{"compound": "O vacancy with added H near the amorphous Al2O3/amorphous SiO2 interface", "system": "2.1 Å into the amorphous Al2O3 from interface 1", "method": "r²SCAN", "remark": "one site in one model; an unsure charge correction; a lower structure may be missing; not checked against measurements", "binding energy (positive if bound) relative to a free H atom (Fermi level at mid-gap of amorphous Al2O3) [eV]": 2.67}
{"compound": "GeSe2 in non-crystalline form", "system": "one Ne atom, at one cell's bottleneck, in a ring of 11 Ge and 11 Se atoms, centred 2.49 Å from the nearest atom of the undisturbed glass, closest contact Ne to Se 2.75 Å", "method": "rev-vdW-DF2 on r²SCAN+rVV10 geometries", "remark": "not checked against measurements; a learned potential made the glass; the top is approximate, as no saddle converged", "barrier to permeation (highest point of the easiest path through the glass, relative to the free gas) [eV]": 0.38, "barrier to diffusion (highest point of the easiest path through the glass, relative to the lowest site) [eV]": 0.48}
{"compound": "monoclinic hafnium dioxide", "space_group": "P21/c", "system": "interstitial lithium atom complexed with indium on the hafnium site, charge -1, spin 1/2, about C1 symmetry, nucleus: Hf with 7 O at 2.04 to 2.24 Å, 3.31 Å from the atom with the most spin", "method": "r²SCAN on HSE06 geometries", "remark": "hardly checked against measurements for such a metal; this charge is never the stable one; the orbital term is left out, and may be large; the isotropic part lacks core polarization", "isotropic ¹⁷⁷Hf hyperfine coupling a [MHz]": 9.18, "axial ¹⁷⁷Hf hyperfine coupling b (A∥ = a + 2b) [MHz]": -0.83}
{"compound": "α-cristobalite SiO2(101) with 4.9 single silanols per nm²", "system": "band of the C-H stretch of CH bonded to two C and Hf (5 modes per cell) at the reacting site after the step O-Hf(C5H5)(NMe2)(OH)* + H2O → O-Hf(C5H5)(OH)2* + HNMe2 (earlier: HfCp(NMe2)3 binds at O-H and loses NMe2 as HNMe2, then H2O replaces the grafted group's NMe2 with OH, releasing HNMe2), 1.6 nm² cell", "method": "GGA-PBEsol", "remark": "the product may have lower forms", "mean length of the stretching bonds [Å]": 1.092}
{"compound": "Ge-Ge bond oxidation of GeH(OH)2-GeH3 (germanium cluster model) by H2O2 with HCl in aqueous solution", "system": "3 further explicit waters, etchant at 1 mol/L, its parts already together, multistep oxidation", "method": "r²SCAN-D4/SMD//B3LYP-D4", "remark": "this method missed its lab check; B3LYP-D4 and ωB97M-V disagree, so the saddle may be misplaced; ωB97M-V's barriers for Ge and SiGe are far above those from measured etch rates", "Gibbs energy barrier at 25 °C (largest rise from the reactants or any minimum reached first) [kJ/mol]": 73.2, "log10 of the Eyring rate per bond in s⁻¹ (25 °C, 1 mol/L of preassociated etchant)": 0.0}
{"compound": "the aqueous cleavage of the Si-N bond of Si(NHSiH3)(NH2)2-NH2 (a cluster model of silicon nitride) by two HF", "system": "3 further explicit waters, etchant at 1 mol/L, its parts already together, associative path", "method": "PBE0-D3(BJ)/SMD//B3LYP-D4", "remark": "this method missed its lab check", "Gibbs energy of the reactant complex relative to the separated reactants (25 °C) [kJ/mol]": -19.1, "Gibbs energy of the first transition state relative to the separated reactants (Si-F forms, 25 °C) [kJ/mol]": 2.8, "Gibbs energy of the first intermediate relative to the separated reactants (adduct, 25 °C) [kJ/mol]": -52.3, "Gibbs energy of the second intermediate relative to the separated reactants (adduct, 25 °C) [kJ/mol]": -52.5, "Gibbs energy of the second transition state relative to the separated reactants (2 H transfers, 25 °C) [kJ/mol]": -49.5, "Gibbs energy of the third intermediate relative to the separated reactants (adduct, 25 °C) [kJ/mol]": -76.2}
{"compound": "GaN(0001) with 3 Cl per 4 outermost Ga atoms", "system": "top Ga atom (originally bonded to 3 N and 2 Cl) carrying 2 OH (the surface has 2 Cl fewer), 1.05 nm² cell", "method": "r²SCAN+rVV10", "remark": "the polar slab has an unscreened field", "Bader charge of the Ga atom [e]": 1.78, "total Bader charge of the ligands [e]": -1.31, "outward displacement of the Ga atom [Å]": -0.08, "length of the Ga atom's shortest bond to the surface [Å]": 1.94, "number of the Ga atom's remaining bonds to the surface": 3}
{"compound": "bare Ru(0001) surface", "system": "band of the symmetric Ru-C stretch of CH3 bonded to three Ru (one mode per cell) at the reacting site after the step OMe* → O* + CH3* (earlier: OMe is adsorbed alone), 1.0 nm² cell", "method": "rev-vdW-DF2", "remark": "not checked against measurements; the product may have lower forms", "infrared intensity (per cell, field normal to the surface) [km/mol]": 0.3}
{"compound": "bare InP(110)", "system": "N atom (bonded to 2 C, and to In of the surface) of intact adsorbed pyridine, coverage 0.68 per nm²", "method": "r²SCAN ΔSCF on r²SCAN+rVV10 geometries", "remark": "not checked against measurements", "initial-state part of the N 1s shift (relative to N bonded to 2 C in gaseous pyridine) [eV]": 2.33}
{"compound": "a-InGaO (In:Ga = 2:1)", "system": "In atom (bonded to 5 O and 1 H; to 6 O without the defect; 2.08 Å from the defect) at an O vacancy holding one H (charge +1; as H on metal; the missing O was bonded to 4 In; nearest metals In at 2.1 Å, In at 2.1 Å, In at 2.4 Å, In at 2.5 Å and Ga at 3.4 Å)", "method": "r²SCAN", "remark": "not checked against measurements; a learned potential made the glass; without the cell's charged background, about 0.2 eV higher per unit of positive charge; with the core hole its sign may differ", "initial-state In 1s binding-energy shift (relative to its element's mean in the defect-free film) [eV]": 0.32, "initial-state In 1s binding-energy shift (relative to the same atom without the defect) [eV]": 0.39}
{"compound": "breaking of the Ti-O bond in a cluster model of TiO2, Ti(OH)3-OTi(OH)3, on reaction with HF2⁻ in the aqueous phase", "system": "3 further explicit waters, etchant at 1 mol/L, a path on which the metal first binds the new group", "method": "LC-ωPBE-D3(BJ)/SMD//B3LYP-D4", "remark": "this method missed its lab check; the metal has fewer neighbors than in many solids, so may react far more easily than its film; the metal may hold too few waters; ωB97M-V's barriers on metals are below measured ones; forms with a further bridge, which can be much lower, were left out", "Gibbs energy barrier at 25 °C (largest rise from the reactants or any minimum reached first) [kJ/mol]": 32.1, "log10 of the Eyring rate per bond in s⁻¹ (25 °C, 1 mol/L of etchant)": 7.2}
{"compound": "reaction of adsorbed BH3 with adsorbed I to give adsorbed BH2 and adsorbed HI on Mo(110) pre-covered with 6.2 I atoms per nm²", "system": "1.12 nm² cell", "method": "r²SCAN+rVV10//rev-vdW-DF2", "remark": "the same calculation in rev-vdW-DF2 missed its lab check on clean surfaces' barriers; the barrier may be too high, as the path starts above the reactants' lowest state", "activation barrier from the separately adsorbed reactants [eV]": 2.20, "reverse activation barrier from the separately adsorbed products [eV]": 0.32}
{"compound": "Al1 Ga3 P4", "space_group": "P-43m", "system": "lithium on the aluminum site, an ordered alloy, with the pure elements as reservoirs", "method": "HSE", "remark": "not checked against measurements", "formation energy with Fermi level in mid gap [eV]": 1.79, "most stable charge with Fermi level in mid gap [e]": -2, "formation energy with Fermi level at valence band top (charge +4) [eV]": 2.45, "formation energy with Fermi level at valence band top (charge 0) [eV]": 3.08, "formation energy with Fermi level at valence band top (charge -2) [eV]": 4.07}
{"compound": "Zn substituting for Al at the Σ3 (112)[1-10] symmetric tilt grain boundary in RhAl with the CsCl structure", "system": "substituting on the most open Al site, one solute atom per 0.87 nm²", "method": "r²SCAN", "remark": "not checked against measurements", "segregation energy from a substitutional site in bulk RhAl (negative if bound) [eV]": 0.20}
{"compound": "InGaZnO4 (amorphous, low density, 5.53 g/cm³)", "system": "nearest metal to an H on metal at interstitial H (charge -1)", "method": "r²SCAN ΔSCF", "remark": "not checked against measurements; a learned potential made the glass; without the cell's charged background, about 0.2 eV higher per unit of positive charge; most sites include a lasting rearrangement of the glass; most sites probably have a lower form", "core-level Ga 2p binding-energy shift (relative to its element's mean in the defect-free film, mean over 8 sites where that is Ga) [eV]": -0.15, "core-level Ga 2p binding-energy shift (relative to its element's mean in the defect-free film, lowest of 8 sites where that is Ga) [eV]": -0.43, "core-level Ga 2p binding-energy shift (relative to its element's mean in the defect-free film, highest of 8 sites where that is Ga) [eV]": 0.19, "core-level Ga 2p binding-energy shift (relative to its element's mean in the defect-free film, mean over the 4 sites where it's bonded to 3 O and 1 H) [eV]": -0.07}
{"compound": "reaction RhCp(CO)2* → Rh(cyclo[CCHCHCHCH])(CO)2* + H* on Rh(211) precovered with 7.9 O per nm²", "system": "1.78 nm² cell", "method": "harmonic transition-state theory on rev-vdW-DF2", "remark": "this method missed its lab check on clean surfaces' barriers; the layer rearranges into a higher form than its reference, and a lower one may exist; may be too fast, as any rise to the separated fragments isn't counted", "log10 of the reaction probability per collision from the gas (300 °C, if the layer doesn't block it)": 0.0}
{"compound": "amorphous In-Ga-Zn-O (In:Ga:Zn = 1:1:4)", "system": "In atom (bonded to 5 O; 3.99 Å from the defect) at an O vacancy holding two H (charge 0; as two H on metals; the missing O was bonded to 1 In, 1 Ga and 2 Zn; nearest metals Ga at 1.8 Å, Zn at 2.1 Å, In at 2.4 Å, Zn at 2.6 Å and Ga at 3.3 Å)", "method": "HSE06 on r²SCAN geometries", "remark": "such values missed their lab check, which had only other elements; a learned potential made the glass", "quadrupole coupling C_Q of ¹¹⁵In [MHz]": 82}
{"compound": "Si(100)-(2×1):H (one H per dimer atom)", "system": "reaction Si-H* + Si3H8 → Si-SiH2(SiH3)* + SiH4 (ligand exchange on a hydrogen-ended surface), 1.18 nm² cell", "method": "r²SCAN+rVV10", "remark": "not checked against measurements", "adsorption energy before reaction (negative if bound) [eV]": -0.45, "reaction energy (from the separated reactants to the separated products) [eV]": -0.38, "reaction energy (from the separated reactants to the adsorbed products, before desorption) [eV]": -0.54, "desorption energy of the gaseous product [eV]": 0.17}
{"compound": "gaseous Nb(CF3)Cl4", "system": "name: tetrachloro(trifluoromethyl)niobium", "method": "PBE0-D3(BJ)//ωB97X-D3(BJ)", "remark": "not checked against measurements", "vertical ionization energy [eV]": 10.66, "adiabatic ionization energy [eV]": 8.91, "vertical electron affinity [eV]": 2.71, "adiabatic electron affinity [eV]": 3.21, "anion vertical detachment energy [eV]": 3.69}
{"compound": "amorphous In-Ga-Zn-O (In:Ga:Zn = 2:1:2)", "system": "O atom (bonded to 2 In and 1 Ga; to 2 In, 1 Ga and 1 Zn without the defect; 3.07 Å from the defect) at interstitial H (charge -1; as H on metal; nearest metals Zn at 1.7 Å, Zn at 1.7 Å, In at 3.2 Å, In at 3.2 Å and Zn at 3.5 Å)", "method": "r²SCAN", "remark": "not checked against measurements; a learned potential made the glass; usually not the lowest form at this charge; without the cell's charged background, about 0.2 eV higher per unit of positive charge; with the core hole its sign may differ", "initial-state O 1s binding-energy shift (relative to its element's mean in the defect-free film) [eV]": -0.69, "initial-state O 1s binding-energy shift (relative to the same atom without the defect) [eV]": -0.06}
{"compound": "the reaction Ir(hfac)* + O* → Ir(CF3C(O)CC(CF3)O)* + OH* on Ir(100)", "system": "hfac: hexafluoroacetylacetonate", "method": "optB88-vdW//rev-vdW-DF2", "remark": "the same calculation in rev-vdW-DF2 missed its lab check", "activation barrier from the separately adsorbed reactants [eV]": 1.08}
{"compound": "amorphous In-Ga-Zn oxide (In:Ga:Zn = 1:4:1)", "system": "O atom (bonded to 1 In and 2 Ga; 2.92 Å from the defect) at an O vacancy holding one H (charge +1; as H on metal; the missing O was bonded to 1 In, 1 Ga and 1 Zn; nearest metals Ga at 1.9 Å, In at 2.2 Å, Zn at 2.2 Å, Ga at 3.4 Å and Ga at 3.6 Å)", "method": "LAK on r²SCAN geometries", "remark": "such values missed their lab check; a learned potential made the glass", "quadrupole coupling C_Q of ¹⁷O [MHz]": 5.32}
{"compound": "O/TiN(111) (1 ML in bulk-continuation N sites, 1/3 of the O present as OH)", "system": "C atom (in C2H6In; bonded to 3 H and In; one of 2 alike) of the adsorbed product of the step O-H* + InMe3 → O-InMe2* + CH4, coverage 1.08 per nm²", "method": "r²SCAN ΔSCF on r²SCAN+rVV10 geometries", "remark": "its lab check passed, but had no case like this; an idealized termination; the product may have lower forms; the hole is probably overscreened in this small cell", "core-level C 1s binding energy (from the Fermi level, calibrated to one measured line) [eV]": 284.44}
{"compound": "HfZrO4", "space_group": "Pc", "system": "Y on Hf's site next to a vacancy of O, polar orthorhombic phase, Hf and Zr in alternate (001) planes, charge 0, spin 1/2, on the O site with 2 Hf and 1 Zr at a mean 2.11 Å, about C1 symmetry, nucleus: O with 2 Hf at 2.02 to 2.21 Å and 1 Zr at 2.15 Å, 4.05 Å from the atom with the most spin", "method": "PBEsol on HSE06 geometries", "isotropic ¹⁷O hyperfine coupling a [MHz]": -6.74, "axial ¹⁷O hyperfine coupling b (A∥ = a + 2b) [MHz]": -1.86, "quadrupole coupling eQVzz/h of ¹⁷O [MHz]": 1.45, "net spin on the atom (in its Voronoi cell) [electrons]": 0.036}